Computed values

r²SCAN run on TiSi2 (space group Cmcm), B trapped at a vacancy of Si, the lowest of the inequivalent Si sites, B next to 2 Si and 6 Ti (remark: not checked against measurements) finished: interstitial B–vacancy binding energy without zero-point correction (positive = attractive) = 2.67 eV, ZPE-corrected binding energy of interstitial boron to the vacancy (positive for attraction) = 2.72 eV